Calculated properties

[r2SCAN meta-GGA] tetragonal CuPd3Sr2Ge4 in P-4m2, No. 115: occupation n_4p per Ge atom = 3.2, band center ε_4p − E_F of occupied Ge states = -2.98 eV
[r2SCAN meta-GGA] trigonal TiNpNaO6 in P-31c, No. 163: occupation n_6d per Np atom = 1.6, occupied Np 6d band center relative to the valence band maximum = -3.45 eV, occupation n_5f per Np atom = 3.5, occupied Np 5f band center relative to the valence band maximum = -1.93 eV, occupation n_3d per Ti atom = 1.9, occupied Ti 3d band center relative to the valence band maximum = -2.81 eV
[r2SCAN meta-GGA] orthorhombic IrCo6Fe5 in Cmmm, No. 65: occupation n_3d per Fe atom = 6.6, band center ε_3d − E_F of occupied Fe states = -3.49 eV, occupation n_3d per Co atom = 7.7, band center ε_3d − E_F of occupied Co states = -3.03 eV, occupation n_5d per Ir atom = 8.1, band center ε_5d − E_F of occupied Ir states = -3.79 eV
[r2SCAN+rVV10] CdAs2 in P41212: occupation n_4d per Cd atom = 10, occupied Cd 4d band center relative to the valence band maximum = -8.36 eV, occupation n_4s per As atom = 1.7, occupied As 4s band center relative to the valence band maximum = -10.69 eV, occupation n_4p per As atom = 3.7, occupied As 4p band center relative to the valence band maximum = -2.76 eV